Formula & Space group & Theory & Computed band gap [eV] \\
\hline
tetragonal Ag5RbSe3 & #125 & HSE06 & 0.00 \\
monoclinic Ag2F8GeHg & #3 & r2SCAN+D4 & 0.65 \\